[HSE06] tetragonal Mg-Sc-Au-Zn compound Mg3Sc2Au2Zn in P-4m2, tetragonal, neutral Zn_Au center (14-fold site), 32 atoms per supercell: near-Fermi-level density of states (DOS, window half-width ≈ 0.4 eV) = 0.376 states/eV per atom